First-principles data

Within HSE06, Li on Ga's site next to a vacancy of N in wurtzite GaN [P63mc] (charge 0, spin 1/2, about Cs symmetry, nucleus: Ga with 4 N at 1.94 to 1.97 Å, 3.08 Å from the atom with the most spin, mean of 2 alike) (remark: this charge is never the stable one) is found to have a nuclear quadrupole coupling constant (NQCC) of gallium-69 of 7.93 MHz, an EFG asymmetry (V_xx − V_yy)/V_zz of 0.57, a spin-up minus spin-down electron count in the atom's Voronoi cell of 0.004 electrons, an integrated s spin density inside the atomic PAW sphere of 0.001 electrons, a PAW-sphere p spin population of the atom of 0.002 electrons and a d-orbital spin population in the atom's PAW sphere of 0.001 electrons.